Simulation summary

| Formula | Symmetry | Theory | Remark | Energy of formation [eV per atom] | experiment |
|---|---|---|---|---|---|
| beta-PbO2 | - | RPA@r²SCAN | - | -0.94 | formation enthalpy = -66.12 kcal/mol (β, 298 K) |
| CaSrBa2Se3S | P1 | optB88-vdW | doubtful: it includes the strain energy of another functional's geometry | -2.18 | - |
| CuGeSiP3 | Cm | PET-OMat-S (machine-learned potential) | - | -0.12 | - |
| ScLuCs2S4 | R-3m | vdW-DF-cx | doubtful: it includes the strain energy of another functional's geometry | -2.09 | - |
| Mn4PbSe2Te3 | I-4m2 | DFT (r2SCAN) | - | -0.60 | - |
| Al7N2P2Sb3 | R3m | DFT (r2SCAN) | - | -0.29 | - |
| Al2MgGeO6 | R3 | optPBE-vdW | - | -2.79 | - |
| PtNO2F6 | Cmmm | r²SCAN+D3(BJ) | - | -1.04 | - |
| Hf2Nb2Ge3 | C2/m | PET-MAD-S 1.6 (machine-learned potential) | - | -0.43 | - |
| TaI3Br | C2/m | DFT-LDA | - | -1.06 | - |
| VMo3Te8 | Imm2 | rev-vdW-DF2 | - | -0.26 | - |
| BiAlPb2O6 | I4/m | hybrid DFT (HSE06) | - | -1.40 | - |
| Sn2Cr | P6_222 | PET-OMat-S (machine-learned potential) | - | 0.37 | - |
| C18H12BrN3O3 | P-1 | r²SCAN+D3(BJ) | - | -0.13 | - |
| NiPd5Ge4 | Pm | DFT (r2SCAN) | doubtful: it includes the strain energy of another functional's geometry | -0.37 | - |
| FeCo4Pt6Mn | Pmm2 | SevenNet-l3i5 (machine-learned potential) | - | -0.14 | - |
| PbSn3Ag2As6 | P1 | DFT (PBEsol) | - | 0.06 | - |
| PbBi2SrO6 | R3 | SevenNet-0 (machine-learned potential) | - | -1.49 | - |
| Cr2Ga2Se5 | P-3m1 | BEEF-vdW | - | -0.49 | - |
| CdAg2SiS3Te | Cm | LAK | - | -0.54 | - |
| Ag3Mg5 | Cmmm | optPBE-vdW | - | -0.18 | - |
| PdHf2Sb3 | P-4m2 | DFT (PBEsol) | - | -0.53 | - |
| RbPtO6I | P312 | DFT (r2SCAN) | - | -0.86 | - |
| Sn4Ag2Au | C2/m | DFT-LDA | doubtful: it includes the strain energy of another functional's geometry | -0.06 | - |